According to r²SCAN, orthorhombic AlWV (Cmcm, No. 63) has a plasma frequency of 4.26 eV, a rms Fermi velocity of 5.24 ×10⁵ m/s, a resistivity times mean free path of 14.9 ×10⁻¹⁶ Ω m², a lowest plasma frequency of 3.81 eV, a highest plasma frequency of 4.57 eV and a resistivity times mean free path along best axis of 12.8 ×10⁻¹⁶ Ω m².
At the r²SCAN level, MnNbRhSe4 (Cm) shows a resistivity times mean free path along worst axis of 136 ×10⁻¹⁶ Ω m².
At the r²SCAN level, the Mössbauer signal from 99Ru nuclei in monoclinic RuFeV2Sb2 (Pm, No. 6) shows a mean isomer shift against Ru metal of -0.17 mm/s.
According to r²SCAN, orthorhombic Al2PtPd2 (Cmc2_1, No. 36) has a states at the Fermi level of 0.30 per eV per atom.